Computed values

| compound | space group | system | method | remark | ⁸⁷Sr QCC (eQV_zz/h) [MHz] |
|---|---|---|---|---|---|
| monoclinic ZrO2 | P21/c | Sr on Zr's site next to Ta on Zr's site, charge 0, spin 1/2, about C1 symmetry, nucleus: Sr with 7 O at 2.33 to 2.47 Å, part of the defect, 2.38 Å from the atom with the most spin | PBEsol on HSE06 geometries | this charge is never the stable one; the sign means little, as η is near 1 | 61.8 |